Simulation summary

Compound  Space group  Case  Method  Remark  Result
LiCu2Sn  P63/mmc, hexagonal  -  DFT-LDA  -  density of states within about 0.2 eV of the Fermi level 0.220 states/eV per atom
GeSSe  P2/m, monoclinic  atomically thin sheet, 2-layer stack  PBE+D3(BJ)  doubtful  density of states within about 0.2 eV of the Fermi level 0.130 states/eV per atom
NiCuAl  I4mm, tetragonal  -  DFT-LDA  -  density of states within about 0.2 eV of the Fermi level 0.439 states/eV per atom; mean Fermi velocity 6.715 10⁵ m/s
Nb2WCrN2  P4mm, tetragonal  (110)-oriented surface, 4.3 Å slab  DFT (PBE)  doubtful  density of states within about 0.2 eV of the Fermi level 0.683 states/eV per atom
NbReSi  P-62m  -  DFT (PBEsol)  -  density of states within about 0.2 eV of the Fermi level 0.701 states/eV per atom
3R-niobium diselenide  R3m, rhombohedral  atomically thin sheet, 1-layer  DFT (PBE)  -  density of states within about 0.2 eV of the Fermi level 0.883 states/eV per atom
PdNiGe  P4/nmm, tetragonal  (001)-oriented surface, 12.4 Å slab  DFT (PBEsol)  -  density of states within about 0.2 eV of the Fermi level 0.193 states/eV per atom
NbCrC  P4/nmm  (100) surface, 7.7 Å film  DFT (r2SCAN)  -  density of states within about 0.2 eV of the Fermi level 0.730 states/eV per atom